{"formula": "reaction of [SnCl₃(H₂O)₃]⁺ with Cl⁻ in water to give dissolved [SnCl₄(H₂O)₂] and H₂O", "xc": "r²SCAN-D4/SMD//B3LYP-D4 with no outer waters", "remark": "the same calculation in ωB97M-V/SMD missed its lab check; the method's mean absolute error on like measurements is 8.8 log units", "log10 of the binding constant at 25 °C": 13.7}
{"formula": "displacement of 2 H₂O from [Ni(H₂O)₆]²⁺(aq) by C₁₀H₈N₂(aq) to form [Ni(C₁₀H₈N₂)(H₂O)₄]²⁺(aq)", "case": "ligand, in any protonation state: 2,2′-bipyridine", "xc": "ωB97M-V/SMD//B3LYP-D4 with no outer waters", "remark": "this method missed its lab check; the method's mean absolute error on like measurements is 8.1 log units", "log10 of the binding constant at 25 °C": 12.5, "standard Gibbs energy of reaction at 25 °C [kJ/mol]": -71.3}
{"formula": "displacement of 2 H₂O from aqueous [Ce(H₂O)₈]³⁺ by one C₂O₄²⁻ ion to form [Ce(C₂O₄)(H₂O)₆]⁺", "case": "ligand, in any protonation state: oxalate", "xc": "ωB97M-V/SMD//B3LYP-D4 with 12 explicit outer waters", "remark": "this method missed its lab check; the method's mean absolute error on like measurements is 1.8 log units", "log10 of the binding constant at 25 °C": 6.3, "standard Gibbs energy of reaction at 25 °C [kJ/mol]": -36.1}
{"formula": "displacement of 2 H₂O from aqueous [Cr(H₂O)₆]³⁺ by one C₄H₄O₆²⁻ ion to form [Cr(C₄H₄O₆)(H₂O)₄]⁺", "case": "ligand, in any protonation state: L-tartrate", "xc": "r²SCAN-D4/SMD//B3LYP-D4 with 12 explicit outer waters", "remark": "the same calculation in ωB97M-V/SMD missed its lab check; the method's mean absolute error on like measurements is 1.9 log units", "log10 of the binding constant at 25 °C": 10.0}
{"formula": "[Mn(HO₂)₂(H₂O)₄](aq) + HO₂⁻(aq) ⇌ [Mn(HO₂)₃(H₂O)₃]⁻(aq) + H₂O", "case": "ligand, in any protonation state: peroxide", "xc": "PBE0-D3(BJ)/SMD//B3LYP-D4 with no outer waters", "remark": "the same calculation in ωB97M-V/SMD missed its lab check; the method's mean absolute error on like measurements is 8.8 log units", "log10 of the binding constant at 25 °C": 5.5}
{"formula": "reaction of [Hg(H₂O)₆]²⁺ with C₃H₃N₂⁻ in water to give [Hg(C₃H₄N₂)(OH)(H₂O)]⁺ and 4 H₂O", "case": "ligand, in any protonation state: imidazole", "xc": "r²SCAN-D4/SMD//B3LYP-D4 with no outer waters", "remark": "the same calculation in ωB97M-V/SMD missed its lab check; the method's mean absolute error on like measurements is 8.8 log units", "log10 of the binding constant at 25 °C": 31.3}
{"formula": "reaction [Co(H₂O)₆]²⁺(aq) + F⁻(aq) ⇌ [CoF(H₂O)₅]⁺(aq) + H₂O", "xc": "ωB97M-V/C-PCM//B3LYP-D4 with no outer waters", "remark": "the same calculation in ωB97M-V/SMD missed its lab check", "log10 of the binding constant at 25 °C": 15.8}
{"formula": "aqueous equilibrium [Ag(S2O3)(H2O)]⁻ + S2O3²⁻ ⇌ [Ag(S2O3)2]³⁻ + H2O", "case": "ligand, in any protonation state: thiosulfate", "xc": "ωB97M-V/C-PCM//B3LYP-D4 with no outer waters", "remark": "the same calculation in ωB97M-V/SMD missed its lab check", "log10 of the binding constant at 25 °C": 10.9}
{"formula": "[Ga(H₂O)₆]³⁺(aq) + H₂NSO₃⁻(aq) ⇌ [Ga(H₂NSO₃)(H₂O)₅]²⁺(aq) + H₂O", "case": "ligand, in any protonation state: sulfamate", "xc": "ωB97M-V/SMD//B3LYP-D4 with no outer waters", "remark": "this method missed its lab check; the method's mean absolute error on like measurements is 8.1 log units", "log10 of the binding constant at 25 °C": 4.1, "standard Gibbs energy of reaction at 25 °C [kJ/mol]": -23.4}
{"formula": "equilibrium [SiF₄(H₂O)₂](aq) + F⁻(aq) ⇌ [SiF₅(H₂O)]⁻(aq) + H₂O", "xc": "r²SCAN-D4/SMD//B3LYP-D4 with 12 explicit outer waters", "remark": "the same calculation in ωB97M-V/SMD missed its lab check; the method's mean absolute error on like measurements is 1.9 log units", "log10 of the binding constant at 25 °C": 4.6}
{"formula": "complex formation step C₆H₅N₃ + [Au(H₂O)₄]³⁺ ⇌ [Au(C₆H₅N₃)(H₂O)₃]³⁺ + H₂O in aqueous medium", "case": "ligand, in any protonation state: benzotriazole", "xc": "ωB97M-V/C-PCM//B3LYP-D4 with no outer waters", "remark": "the same calculation in ωB97M-V/SMD missed its lab check", "log10 of the binding constant at 25 °C": 16.6}
{"formula": "ligand exchange [Cd(H₂O)₇]²⁺ + HPO₄²⁻ ⇄ [Cd(HPO₄)(H₂O)₅]⁰ + 2 H₂O in aqueous medium", "case": "ligand, in any protonation state: phosphate", "xc": "ωB97M-V/C-PCM//B3LYP-D4 with no outer waters", "remark": "the same calculation in ωB97M-V/SMD missed its lab check", "log10 of the binding constant at 25 °C": 18.7}
{"formula": "the aqueous equilibrium [AlCl(H2O)5]²⁺ + Cl⁻ ⇌ [AlCl2(H2O)4]⁺ + H2O", "xc": "DLPNO-CCSD(T)/CBS//B3LYP-D4 plus ωB97M-V/SMD solvation with no outer waters", "remark": "the same calculation in ωB97M-V/SMD missed its lab check; the method's mean absolute error on like measurements is 9.5 log units; a structure keeps a stray imaginary mode", "log10 of the binding constant at 25 °C": 7.1}
{"formula": "the aqueous equilibrium [Ni(C3H4N2)(H2O)5]²⁺ + C3H4N2 ⇌ [Ni(C3H4N2)2(H2O)4]²⁺ + H2O", "case": "ligand, in any protonation state: imidazole", "xc": "LC-ωPBE-D3(BJ)/SMD//B3LYP-D4 with no outer waters", "remark": "the same calculation in ωB97M-V/SMD missed its lab check; the method's mean absolute error on like measurements is 8.8 log units", "log10 of the binding constant at 25 °C": 4.5}
{"formula": "the aqueous equilibrium [In(H2O)6]³⁺ + C2F3O2⁻ ⇌ [In(C2F3O2)(H2O)5]²⁺ + H2O", "case": "ligand, in any protonation state: trifluoroacetate", "xc": "r²SCAN-D4/SMD//B3LYP-D4 with 12 explicit outer waters", "remark": "the same calculation in ωB97M-V/SMD missed its lab check; the method's mean absolute error on like measurements is 1.9 log units", "log10 of the binding constant at 25 °C": 2.3}
{"formula": "reaction [SnF₂(H₂O)₄]²⁺(aq) + F⁻(aq) ⇌ [SnF₃(H₂O)₃]⁺(aq) + H₂O", "xc": "LC-ωPBE-D3(BJ)/SMD//B3LYP-D4 with no outer waters", "remark": "the same calculation in ωB97M-V/SMD missed its lab check; the method's mean absolute error on like measurements is 8.8 log units", "log10 of the binding constant at 25 °C": 27.1}
{"formula": "binding of C₂H₆O₂ to [Fe(H₂O)₆]³⁺ in water to give [Fe(C₂H₆O₂)(H₂O)₄]³⁺ and 2 H₂O", "case": "ligand, in any protonation state: ethylene glycol", "xc": "r²SCAN-D4/SMD//B3LYP-D4 with no outer waters", "remark": "the same calculation in ωB97M-V/SMD missed its lab check; the method's mean absolute error on like measurements is 8.8 log units", "log10 of the binding constant at 25 °C": 0.9}
{"formula": "the aqueous equilibrium [Pd(H2O)4]²⁺ + C3H3N2⁻ ⇌ [Pd(C3H4N2)(OH)(H2O)2]⁺ + H2O", "case": "ligand, in any protonation state: pyrazole", "xc": "PBE0-D3(BJ)/SMD//B3LYP-D4 with 12 explicit outer waters", "remark": "the same calculation in ωB97M-V/SMD missed its lab check; the method's mean absolute error on like measurements is 2.2 log units; a structure keeps a stray imaginary mode", "log10 of the binding constant at 25 °C": 20.2}
{"formula": "complexation equilibrium [Mn(H₂O)₆]²⁺ + HO₂⁻ ⇌ [Mn(HO₂)(H₂O)₅]⁺ + H₂O in water", "case": "ligand, in any protonation state: peroxide", "xc": "ωB97M-V/C-PCM//B3LYP-D4 with no outer waters", "remark": "the same calculation in ωB97M-V/SMD missed its lab check", "log10 of the binding constant at 25 °C": 16.1}
{"formula": "the aqueous equilibrium [MnF4(H2O)2]⁻ + F⁻ ⇌ [MnF5]²⁻ + 2 H2O", "xc": "PBE0-D3(BJ)/SMD//B3LYP-D4 with no outer waters", "remark": "the same calculation in ωB97M-V/SMD missed its lab check; the method's mean absolute error on like measurements is 8.8 log units", "log10 of the binding constant at 25 °C": 9.2}
{"formula": "reaction of [Sn(NH₃)₂(H₂O)₂]²⁺ with NH₃ in water to give [Sn(NH₃)₃(H₂O)₂]²⁺", "xc": "r²SCAN-D4/SMD//B3LYP-D4 with 12 explicit outer waters", "remark": "the same calculation in ωB97M-V/SMD missed its lab check; the method's mean absolute error on like measurements is 1.9 log units", "log10 of the binding constant at 25 °C": 1.8}
{"formula": "reaction of [Cu(H₂O)₆]²⁺ with CN⁻ in water to give [Cu(CN)(H₂O)₄]⁺ and 2 H₂O", "case": "ligand, in any protonation state: cyanide", "xc": "ωB97M-V/C-PCM//B3LYP-D4 with no outer waters", "remark": "the same calculation in ωB97M-V/SMD missed its lab check", "log10 of the binding constant at 25 °C": 14.1}
{"formula": "complexation equilibrium [Fe(NO₃)₂(H₂O)₄]⁺ + NO₃⁻ ⇄ [Fe(NO₃)₃(H₂O)₂] + 2 H₂O in water", "case": "ligand, in any protonation state: nitrate", "xc": "r²SCAN-D4/SMD//B3LYP-D4 with no outer waters", "remark": "the same calculation in ωB97M-V/SMD missed its lab check; the method's mean absolute error on like measurements is 8.8 log units", "log10 of the binding constant at 25 °C": 7.5}
{"formula": "the aqueous equilibrium [Ni(H2O)6]²⁺ + C3H6NO3⁻ ⇌ [Ni(C3H6NO3)(H2O)4]⁺ + 2 H2O", "case": "ligand, in any protonation state: L-serinate", "xc": "PBE0-D3(BJ)/SMD//B3LYP-D4 with no outer waters", "remark": "the same calculation in ωB97M-V/SMD missed its lab check; the method's mean absolute error on like measurements is 8.8 log units", "log10 of the binding constant at 25 °C": 15.2}
{"formula": "displacement of 2 H₂O from [Co(H₂O)₆]²⁺(aq) by C₂H₇NO(aq) to form [Co(C₂H₇NO)(H₂O)₄]²⁺(aq)", "case": "ligand, in any protonation state: ethanolamine", "xc": "LC-ωPBE-D3(BJ)/SMD//B3LYP-D4 with no outer waters", "remark": "the same calculation in ωB97M-V/SMD missed its lab check; the method's mean absolute error on like measurements is 8.8 log units", "log10 of the binding constant at 25 °C": 8.4}
{"formula": "[Ga(H₂O)₆]³⁺(aq) + H₃SiO₄⁻(aq) ⇌ [Ga(H₃SiO₄)(H₂O)₅]²⁺(aq) + H₂O", "case": "ligand, in any protonation state: silicate", "xc": "ωB97M-V/SMD//B3LYP-D4 with 12 explicit outer waters", "remark": "this method missed its lab check; the method's mean absolute error on like measurements is 1.8 log units", "log10 of the binding constant at 25 °C": 6.9, "standard Gibbs energy of reaction at 25 °C [kJ/mol]": -39.2}
{"formula": "the aqueous equilibrium [Ni(H2O)6]²⁺ + C5HF6O2⁻ ⇌ [Ni(C5HF6O2)(H2O)4]⁺ + 2 H2O", "case": "ligand, in any protonation state: hexafluoroacetylacetonate", "xc": "PBE0-D3(BJ)/SMD//B3LYP-D4 with no outer waters", "remark": "the same calculation in ωB97M-V/SMD missed its lab check; the method's mean absolute error on like measurements is 8.8 log units", "log10 of the binding constant at 25 °C": 8.3}
{"formula": "the aqueous equilibrium [Ga(H2O)6]³⁺ + H2PO4⁻ ⇌ [Ga(H2PO4)(H2O)5]²⁺ + H2O", "case": "ligand, in any protonation state: phosphate", "xc": "PBE0-D3(BJ)/SMD//B3LYP-D4 with 12 explicit outer waters", "remark": "the same calculation in ωB97M-V/SMD missed its lab check; the method's mean absolute error on like measurements is 2.2 log units", "log10 of the binding constant at 25 °C": 3.8}
{"formula": "reaction of [Cu(H₂O)₆]²⁺ with C₇H₅N₂⁻ in water to give [Cu(C₇H₆N₂)(OH)(H₂O)₃]⁺ and 2 H₂O", "case": "ligand, in any protonation state: benzimidazole", "xc": "r²SCAN-D4/SMD//B3LYP-D4 with 12 explicit outer waters", "remark": "the same calculation in ωB97M-V/SMD missed its lab check; the method's mean absolute error on like measurements is 1.9 log units", "log10 of the binding constant at 25 °C": 12.4}
{"formula": "the aqueous equilibrium [Fe(H2O)6]³⁺ + C3H4N2 ⇌ [Fe(C3H4N2)(H2O)5]³⁺ + H2O", "case": "ligand, in any protonation state: pyrazole", "xc": "PBE0-D3(BJ)/SMD//B3LYP-D4 with no outer waters", "remark": "the same calculation in ωB97M-V/SMD missed its lab check; the method's mean absolute error on like measurements is 8.8 log units", "log10 of the binding constant at 25 °C": 4.4}
{"formula": "the aqueous equilibrium [Al(H2O)6]³⁺ + H2PO2⁻ ⇌ [Al(H2PO2)(H2O)5]²⁺ + H2O", "case": "ligand, in any protonation state: hypophosphite", "xc": "LC-ωPBE-D3(BJ)/SMD//B3LYP-D4 with no outer waters", "remark": "the same calculation in ωB97M-V/SMD missed its lab check; the method's mean absolute error on like measurements is 8.8 log units", "log10 of the binding constant at 25 °C": 14.0}
{"formula": "aqueous equilibrium [GaCl5]²⁻ + Cl⁻ ⇌ [GaCl6]³⁻", "xc": "r²SCAN-D4/SMD//B3LYP-D4 with no outer waters", "remark": "the same calculation in ωB97M-V/SMD missed its lab check; the method's mean absolute error on like measurements is 8.8 log units", "log10 of the binding constant at 25 °C": -9.5}